crystal, symmetry, system, functional, result
trigonal Ba3Fe2SnO9, P-3m1, -, r2SCAN, Curie temp. 321 K; Dsw 111 meV Å²; magnetic exchange stiffness (Aex) 1.8 pJ/m
monoclinic GeIrS3, P2_1/m, Ir-193 Moessbauer spectrometry, r2SCAN+rVV10, quadrupolar splitting for Ir 1.54 mm/s; electric field gradient Vzz at Ir 9.35 ×10²¹ V/m²; EFG asymmetry parameter η at the Ir site 0.64
beta-copper divanadate, C2/c, at 300 K, r2SCAN, median free path of the heat carriers 10 nm; thermal-conductivity-weighted median phonon lifetime 3.8 ps
orthorhombic BaLaAgTeS2, Cmcm, -, r2SCAN + spin-orbit coupling, intrinsic thermopower at 900 K 15 μV/K